{"formula": "MgCdAlIn3S8", "sg": "R3m", "xc": "r²SCAN", "atomic volume [Å³/atom]": 21.9}
{"formula": "Nb2CN", "sg": "Imm2", "case": "(100) surface, 7.5 Å film", "xc": "GGA-PBE", "workfunction [eV]": 3.95}
{"formula": "Hf2Ti2CN3", "sg": "R-3m", "case": "neutral Ti-on-Hf antisite, 32-atom cell", "xc": "GGA-PBEsol", "average outward displacement of the defect's nearest neighbors [Å]": -0.028, "greatest distance moved by any host atom [Å]": 0.036}
{"formula": "W3GeSi5", "sg": "Cm, #8", "xc": "r²SCAN", "density of electronic states g(E) within roughly 0.4 eV on either side of the Fermi level [states/eV per atom]": 0.110}